Computed values

Compound & System & Functional & Mn local moment for q = +1 (PAW sphere) [Bohr magnetons] & Mn local moment for q = 0 (PAW sphere) [Bohr magnetons] \\
\hline
normal spinel magnesium aluminium oxide & point defect Mn$_{Mg}$ & r2SCAN meta-GGA & 3.64 & 4.45 \\